{"formula": "(10-10)-oriented β-Si3N4 with surface concentrations of 4.5 × 10¹⁴ NH2/cm² and 4.5 × 10¹⁴ NH/cm²", "case": "surface N atom (bonded to H and 2 Si; 2.2 Å below the surface's top heavy atom; one of 6 alike)", "xc": "HSE06 ΔSCF on r2SCAN+rVV10 geometries", "remark": "its lab check passed, but had no case like this", "core-level N 1s binding energy (from the vacuum level, calibrated to one measured line) [eV]": 401.51, "core-level N 1s binding-energy shift (relative to the substrate's own line) [eV]": 0.11}